DFT results

A gain peak (mostly the O-H stretch of weakly hydrogen-bonded OH bonded to Si; the higher in wavenumber of 2 such) in the infrared difference spectrum (after less before, reacting groups only, field normal to the surface, 20 cm-1 line width) of the step O-H* + BCl3 → O-BCl2* + HCl on α-cristobalite SiO2(101) with 4.9 single silanols per nm² (1.6 nm² cell) was studied in r²SCAN+rVV10 (remark: such values missed their lab check in r2SCAN+rVV10; the product may have lower forms), where its band position (harmonic approximation) equals 3750 cm⁻¹. C on the O site (C(O)) in o-hafnium oxide (Pca21) (charge -2, at a 4-fold site of O, C1 symmetry, local vibrational mode: the only one) was studied in RPBE at r²SCAN's lattice (remark: its lab check passed, but had no case like this), where its harmonic wavenumber ν̃ equals 868 cm⁻¹. The band of the symmetric Ru-C stretch of CH bonded to two C and Ru (mixed with the skeletal bend at Ru bonded to five C and N; one mode per cell) at the reacting site after the step N-H* + Ru(EtCp)(dmpd) → N-Ru(EtCp)* + Hdmpd (dmpd = 2,4-dimethylpentadienyl) on β-Si3N4(0001) with 6.0 NH2/nm² and 6.0 NH/nm² (in-plane cell area of 1.5 nm²) was studied in rev-vdW-DF2 (remark: such values missed their lab check in r2SCAN+rVV10; the product may have lower forms; less sure, as it couples to atoms that were held), where its band position (harmonic approximation) equals 407 cm⁻¹.